BN (F-43m), C on B's site next to O on N's site, charge +1, spin 1/2, about C3v symmetry, nucleus: B with 4 N at 1.54 to 1.58 Å, 2.33 Å from the atom with the most spin, mean of 3 alike; DD-PBE0 on HSE06 geometries; a_iso(¹¹B) 25.0 MHz; dipolar hyperfine coupling T of ¹¹B (A∥ = a_iso + 2T) 2.47 MHz; ¹¹B quadrupolar coupling constant CQ 0.53 MHz; atomic spin population (Voronoi partitioning) 0.025 electrons